Calculated properties

compound; symmetry; theory; lowest optical phonon at the zone centre (negative if imaginary) [cm⁻¹]
BaRuN; P42/mmc; MACE-MPA-0 (machine-learned potential); 22.09